{"compound": "Ru(0001)-(2×2)-O (0.25 ML, hcp sites)", "system": "reaction MoOCl4 → MoCl4* + O*, A = 1.01 nm² per cell", "method": "r2SCAN+rVV10", "remark": "this method missed its lab check on barriers; a higher saddle may lie on the way", "reaction barrier from the adsorbed state [eV]": 0.67, "apparent barrier (transition state vs. separated reactants) [eV]": -2.85}
{"compound": "amorphous SiO2 with 4.1 OH/nm²", "system": "reaction O-H* + Mo(C6H6)2 → O-Mo(C6H6)(C6H6·H)*, A = 1.45 nm² per cell", "method": "ωB97M-V//r2SCAN+rVV10", "remark": "r2SCAN+rVV10 missed its lab check on barriers; a lower path may exist; one patch of a glass that a learned potential made; the slab has a lower form", "reaction barrier from the adsorbed state [eV]": 1.22}
{"compound": "H-covered silicon (001) surface with 2×1 periodicity, apart from the reaction site, containing one subsurface As atom just under the reaction site", "system": "reaction Si2H6(g) → SiH3* + SiH3* (dissociative adsorption) at the two atoms of one dimer (bare Si and bare Si), A = 2.36 nm² per surface cell", "method": "r2SCAN+rVV10", "remark": "this method missed its lab check on barriers; a lower path may exist", "energy barrier measured from the adsorbed state [eV]": 1.32, "apparent activation energy (TS relative to the separated reactants) [eV]": 0.90, "barrier for the reverse reaction [eV]": 2.65, "overall kinetic barrier (largest cumulative energy climb between any state and a later one) [eV]": 1.32}
{"compound": "amorphous HfO2 with 6.7 OH/nm²", "system": "reaction C6H6N* + H* → aniline at a full inhibitor layer of aniline (bound by aniline + OH* → C6H6N* + H2O; 4.2 per nm²), A = 1.19 nm² per cell", "method": "r2SCAN+rVV10", "remark": "this method missed its lab check on layers' densities and losses; a higher saddle may lie on the way; an unconfirmed saddle; one patch of a glass that a learned potential made", "activation energy (E_act) [eV]": 0.67}